At the r²SCAN level, tetragonal NbCo$_2$Pt (#123) (remark: metallic, and in good metals electrons carry most of the heat) shows a bulk-to-shear modulus ratio of 1.75, a longitudinal speed of sound of 5.80 km s⁻¹, a transverse elastic wave velocity v$_t$ of 3.31 km s⁻¹, a Debye sound velocity v$_D$ of 3.67 km s⁻¹, a Debye temperature θ$_D$ of 463 K and a minimum lattice contribution to the thermal conductivity of 1.2 W/m-K.